Computed values

Y₂O₂(CO₃) (Cmcm, no. 63) by HSE06 => calculated E_gap 6.03 eV
Rb₂Si₃B₂O₁₀ (I2₁2₁2₁, no. 24) by HSE06 => calculated E_gap 6.73 eV